r²SCAN predicts that Ni$_{2}$HfMgH$_{6}$ (Amm2) (remark: the magnetic order is undecided) has a total magnetic moment per atom of 0.06 μB per atom.
r²SCAN predicts that Sc2Ti2MnPt5 (Cmcm) has a total magnetic moment per atom of 0.00 μB per atom.
r2SCAN+U predicts that CoCuF$_{3}$ (R-3c) has a total magnetic moment per atom of 0.00 μB per atom.
r²SCAN predicts that Os$_{4}$EuSi$_{2}$P$_{2}$ (I4/mmm) has a total magnetic moment per atom of 0.73 μB per atom.
r2SCAN+rVV10 gives GdI$_{2}$Br (C2/m) a total magnetic moment per atom of 0.00 μB per atom.
r2SCAN+rVV10 predicts that GaNi$_{8}$Si (P4/m) has a total magnetic moment per atom of 0.28 μB per atom.
r²SCAN gives ZnPa$_{2}$As$_{4}$ (I-42d) a total magnetic moment per atom of 0.00 μB per atom.
r²SCAN predicts that β-NaFeO2-type lithium gallium sulfide has a total magnetic moment per atom of 0.00 μB per atom.
r2SCANh gives TaAcRa$_{2}$O$_{6}$ (R3) a total magnetic moment per atom of 0.00 μB per atom.
r2SCAN+U predicts that MnF$_{4}$ (manganese tetrafluoride) (P-1) (remark: the magnetic order is undecided) has a total magnetic moment per atom of 0.60 μB per atom.
GGA-PBE gives Ho3NiPt2Ge3 (P-62m) (remark: 4f moments left out) a total magnetic moment per atom of 0.00 μB per atom.
r2SCAN+U gives ZrNiPr$_{2}$O$_{6}$ (P2$_{1}$/c) (remark: 4f moments left out) a total magnetic moment per atom of 0.00 μB per atom.